At the r²SCAN level, YBiV2O8 [I-4m2] shows a density of 5.29 g/cm³, an energy above competing phases of 5 meV/atom and a cohesive energy of 5.91 eV/atom.

At the r2SCAN+rVV10 level, Sn₃In₈Sr₃ [Immm] shows a density of 6.42 g/cm³, an energy above competing phases of 31 meV/atom, a cohesive energy of 3.07 eV/atom and a states at Fermi level of 0.33 per eV per atom.

According to r²SCAN, FeCu₂PbTe₄ [I-42m] has a density of 6.38 g/cm³, an energy above competing phases of 105 meV/atom, a cohesive energy of 3.17 eV/atom and a states at Fermi level of 0.31 per eV per atom.

At the r2SCAN+rVV10 level, Li2CdI4 [I-42m] shows a density of 4.21 g/cm³, an energy above competing phases of 17 meV/atom and a cohesive energy of 2.55 eV/atom.

At the r²SCAN level, ScCuSrSe₃ [Cmcm] shows a density of 5.28 g/cm³, an energy above competing phases of -29 meV/atom and a cohesive energy of 4.58 eV/atom.

At the r2SCAN+U+rVV10 level, Mo₂Rb₃Br₉ [P6₃/mmc] shows a density of 4.34 g/cm³ and an energy above competing phases of -44 meV/atom.

According to r²SCAN, Sn₂CdBeP₄ [I-4] has a density of 4.44 g/cm³, an energy above competing phases of 28 meV/atom and a cohesive energy of 3.33 eV/atom.

According to r²SCAN, RuSm₂ [Pnma] has a density of 8.89 g/cm³, an energy above competing phases of 35 meV/atom and a states at Fermi level of 0.64 per eV per atom.